With r2SCAN, we obtain for HfNi2Ir (P4/mmm) a number of 5d electrons per hafnium atom in filled states of 3.2, an occupied Hf 5d band center relative to the Fermi level of -3.30 eV, a number of 3d electrons per nickel atom in filled states of 8.8, an occupied Ni 3d band center relative to the Fermi level of -1.92 eV, a number of 5d electrons per iridium atom in filled states of 8.1 and an occupied Ir 5d band center relative to the Fermi level of -3.07 eV. With r2SCAN, we obtain for tetragonal ScRuPdAl (P4mm) a number of 3p electrons per aluminum atom in filled states of 2.1 and an occupied Al 3p band center relative to the Fermi level of -3.66 eV. Calculations on hexagonal NdPtIn (P-62m) with r2SCAN yield a number of 5d electrons per neodymium atom in filled states of 2.2, an occupied Nd 5d band center relative to the Fermi level of -2.52 eV, a number of 5d electrons per platinum atom in filled states of 9.0, an occupied Pt 5d band center relative to the Fermi level of -3.33 eV, a number of 5s electrons per indium atom in filled states of 1.2 and an occupied In 5s band center relative to the Fermi level of -5.80 eV. With r2SCAN, we obtain for Ti2GeH (I4/mcm) a number of 3d electrons per titanium atom in filled states of 3.0, an occupied Ti 3d band center relative to the Fermi level of -1.86 eV, a number of 4s electrons per germanium atom in filled states of 1.3, an occupied Ge 4s band center relative to the Fermi level of -9.45 eV, a number of 4p electrons per germanium atom in filled states of 3.1 and an occupied Ge 4p band center relative to the Fermi level of -3.53 eV. With r2SCAN, we obtain for monoclinic Ir2Ga9 (Pc) a number of 5d electrons per iridium atom in filled states of 8.0, an occupied Ir 5d band center relative to the Fermi level of -3.54 eV, a number of 4s electrons per gallium atom in filled states of 1.1, an occupied Ga 4s band center relative to the Fermi level of -6.49 eV, a number of 4p electrons per gallium atom in filled states of 2.0 and an occupied Ga 4p band center relative to the Fermi level of -4.34 eV. With r2SCAN+U, we obtain for cubic Rb2LiVF6 (Fm-3m) a number of 4p electrons per rubidium atom in filled states of 6.0, a band center ε_4p − E_VBM of occupied Rb states of -9.48 eV, a number of 3d electrons per vanadium atom in filled states of 2.9, a band center ε_3d − E_VBM of occupied V states of -2.34 eV, a number of 2p electrons per fluorine atom in filled states of 5.7 and a band center ε_2p − E_VBM of occupied F states of -4.37 eV. With r2SCAN, we obtain for Y4IrSn3 (Pmm2) a number of 4d electrons per yttrium atom in filled states of 2.0, an occupied Y 4d band center relative to the Fermi level of -1.88 eV, a number of 5d electrons per iridium atom in filled states of 8.1, an occupied Ir 5d band center relative to the Fermi level of -2.20 eV, a number of 5s electrons per tin atom in filled states of 1.3 and an occupied Sn 5s band center relative to the Fermi level of -7.71 eV. Calculations on double perovskite Sr2InReO6 with r2SCAN yield a number of 2p electrons per oxygen atom in filled states of 5.1 and a band center ε_2p − E_VBM of occupied O states of -4.42 eV.